Simulation summary

With r2SCAN, we obtain for high-pressure hexagonal Li2CO3 a mean Li Bader volume of 3.0 Å3, a mean C Bader volume of 2.6 Å3 and a mean O Bader volume of 13.2 Å3.